Q: What does GFN1-xTB (tight binding) give for SC16 GaAs (+3% uniaxial strain along [001])?
A: The lowest optical-branch frequency at the BZ center (negative for an imaginary mode) is 51.41 cm⁻¹.

Task: estimate the MACE-MPA-0 (machine-learned potential) result for CdBeSSe (space group No. 156).
Answer: lowest optical-branch frequency at the BZ center (negative for an imaginary mode) 90.25 cm⁻¹

Task: estimate the rev-vdW-DF2 result for SbP5 (space group Cm).
Answer: lowest optical-branch frequency at the BZ center (negative for an imaginary mode) 84.54 cm⁻¹, average lattice thermal conductivity at 300 K 8.031 W/mK and isotopically pure lattice thermal conductivity κ_pure at 300 K, averaged over x, y and z 8.073 W/mK

Task: estimate the SevenNet-0 (machine-learned potential) result for Hf2YN3 (space group No. 164) (-2% uniaxial strain along [0001]).
Answer: lowest optical-branch frequency at the BZ center (negative for an imaginary mode) 81.99 cm⁻¹

Task: estimate the r2SCAN meta-GGA result for InNaLi2Cl6 (space group No. 146) (-1.6% biaxial strain in the (10-10) plane).
Answer: lowest optical-branch frequency at the BZ center (negative for an imaginary mode) 89.89 cm⁻¹

Task: estimate the SevenNet-l3i5 (machine-learned potential) result for Al4GaInN3P3 (space group No. 8) (-1.5% uniaxial strain along [100]).
Answer: lowest optical-branch frequency at the BZ center (negative for an imaginary mode) 78.91 cm⁻¹

Task: estimate the r2SCAN meta-GGA result for Pd2Ta (space group No. 63) (+1.6% biaxial strain in the (001) plane).
Answer: lowest optical-branch frequency at the BZ center (negative for an imaginary mode) 30.26 cm⁻¹

Q: What does r2SCAN meta-GGA give for VZn4PN6 (space group No. 8)?
A: The lowest optical-branch frequency at the BZ center (negative for an imaginary mode) is 122.3 cm⁻¹.